First-principles data

## Hf₂SeSTe₂, two-dimensional structure
PET-OMAD-S (machine-learned potential) results
remark: doubtful: the cell and its end members may not have kept one structure
mixing energy relative to isostructural HfSeTe and HfSTe sheets: -1.006 meV/atom

## Hf₄SeS₃Te₄, two-dimensional structure
rSCAN results
remark: doubtful: it includes the strain energy of another functional's geometry
mixing energy relative to isostructural HfSeTe and HfSTe sheets: -1.264 meV/atom